Computed values

crystal & symmetry & case & method & remark & result \\
\hline
NiTi$_{3}$Si$_{4}$ & Pm, No. 6 & under uniaxial strain of +1.5% in the [001] direction, other dimensions fixed & MACE-MPA-0 (machine-learned potential) & - & E(ε) − E(0) 1.657 meV/atom; axial stress under uniaxial loading (tensile positive) 2.496 GPa \\
GeSn5N8 & Pm & +2% biaxial strain in the (001) plane & revPBE+D3(BJ) & doubtful: it includes the strain energy of another functional's geometry & E(ε) − E(0) 12.80 meV/atom \\
B2 AlNi & - & (110) plane strained biaxially by -1.6% & PET-MAD-S 1.6 (machine-learned potential) & - & E(ε) − E(0) 6.453 meV/atom; avg. in-plane stress (+ = tension) -5.691 GPa \\
Sc2InGa3N6 & Pm & -1.5% biaxial strain in the (010) plane & PBEsol & - & E(ε) − E(0) 7.002 meV/atom; avg. in-plane stress (+ = tension) -7.033 GPa \\